r2SCAN meta-GGA run on intermetallic Mg14ZrBi [#187] finished: width of hyperbolic range = 0.00 eV, mean interband ε2 from 800 to 2500 nm = 67